DFT results

Cs2Na3LiAs2 (Pm), neutral Cs vacancy (site 2 of 2), 32-atom cell by DFT (r2SCAN) => mean outward shift of the defect site's first shell of neighbours -0.064 Å, largest shift of a host atom 0.499 Å
Cd5Zn3S7Se (P3m1), P substituting for S (site 5 of 7), 1 in 21 by MACE-MPA-0 (machine-learned potential) => substitution energy 1.27 eV